Computed values

* Ca3LaCr2Ti2O12 in P1: r²SCAN+U formation energy from the elements -3.2 eV atom⁻¹
* beta-selenium dioxide: HSE06+D3 formation energy from the elements -0.7 eV atom⁻¹; vs measured: SeO2 (P42/mbc): formation enthalpy -226 kJ/mol, or -0.781 eV/atom
* CaMn3Al9 in C2/m: r2SCAN formation energy from the elements -0.3 eV atom⁻¹
* Fe3GaSi2 in P4/mmm: r2SCAN formation energy from the elements -0.1 eV atom⁻¹
* cubic perovskite lead titanate: r²SCAN+rVV10 formation energy from the elements -2.6 eV atom⁻¹; vs measured: PbTiO3 (macedonite, P4mm): formation enthalpy -1198.7 kJ/mol, or -2.4847 eV/atom (298.15 K)
* TlSr2BiO6 in C2/m: r2SCAN formation energy from the elements -1.9 eV atom⁻¹
* Ti3Ni2Zn3 in R-3m: r2SCAN formation energy from the elements -0.3 eV atom⁻¹
* C14 HfFe2 in P6_3/mmc: r2SCAN formation energy from the elements -0.2 eV atom⁻¹
* Tm2Ni2Sn in P4/mbm: r2SCAN formation energy from the elements -0.6 eV atom⁻¹
* RbAuS2 in P4/mbm: r²SCAN+rVV10 formation energy from the elements -0.7 eV atom⁻¹
* Sc2SiSe in Cmcm: r2SCAN formation energy from the elements -1.4 eV atom⁻¹
* Nb4GaC3 in P6_3/mmc: r²SCAN+rVV10 formation energy from the elements -0.7 eV atom⁻¹
* Sc3AsSe2 in P-3m1: r2SCAN formation energy from the elements -1.8 eV atom⁻¹
* YMn2O5 in Pbam: r2SCAN formation energy from the elements -2.7 eV atom⁻¹
* TaGa in Pnma: r2SCAN formation energy from the elements -0.3 eV atom⁻¹
* CuMgInTe3 in Cm: HSE06 formation energy from the elements -0.6 eV atom⁻¹
* Ca3Al2Si3O12 garnet: r2SCAN formation energy from the elements -3.3 eV atom⁻¹; vs measured: formation enthalpy -6643.1 kJ/mol (garnet (grossular), 298.15 K)
* Mg2CdZnO4 in I-42m: B3LYP formation energy from the elements -2.2 eV atom⁻¹
* Mg5SeS4 in I4/mmm: HSE06 formation energy from the elements -1.5 eV atom⁻¹
* tetragonal TmAgTe2: r2SCAN formation energy from the elements -1.1 eV atom⁻¹
* spinel MgV2O4 in Fd-3m: r2SCAN formation energy from the elements -2.8 eV atom⁻¹
* NbV2C in C2/m: r2SCAN formation energy from the elements -0.4 eV atom⁻¹
* Mg2Cd3Se5 in Cmc21: r²SCAN+rVV10 formation energy from the elements -1.0 eV atom⁻¹
* Ba2Zn2Ge3 in C2/m: r2SCAN formation energy from the elements -0.4 eV atom⁻¹
* Cd4Te3Se in P-43m: r²SCAN+rVV10 formation energy from the elements -0.6 eV atom⁻¹
* UPt6Cu in P4/mmm: r2SCAN formation energy from the elements -0.5 eV atom⁻¹
* baddeleyite-type niobium oxynitride in P2_1/c: r²SCAN+rVV10 formation energy from the elements -2.1 eV atom⁻¹
* Bi2SeS2 in R-3m: r²SCAN+rVV10 formation energy from the elements -0.4 eV atom⁻¹
* double perovskite Ba2CaTeO6: r²SCANh formation energy from the elements -2.6 eV atom⁻¹
* Li8SiO6 (octalithium silicate) in P6_3cm: r2SCAN formation energy from the elements -2.3 eV atom⁻¹
* Hg2ZnTe3 in Cc: r2SCAN formation energy from the elements -0.3 eV atom⁻¹
* TbCrGeO5 in Pbam: r²SCAN+U formation energy from the elements -2.8 eV atom⁻¹